We ran HSE06+D3 on Na2H16SO12 in P-1, triclinic and found that its longest distance from Na to its first shell of neighbours is 2.597 Å. We ran HSE06 on Na2HgSnS2Te2 in Fmm2 and found that its longest distance from Na to its first shell of neighbours is 2.733 Å. When Na3CrH6 in C2/m (-1.5% biaxial strain in the (001) plane) is calculated with HSE06, the longest distance from Na to its first shell of neighbours is 2.428 Å and the strain normal to the (001) plane is 1.058 %. We ran HSE06 on Na2SiSe3 in Cmc21, orthorhombic ((001) biaxial strain, ε = -0.5%) and found that its longest distance from Na to its first shell of neighbours is 3.191 Å and its strain normal to the (001) plane is 0.358 %.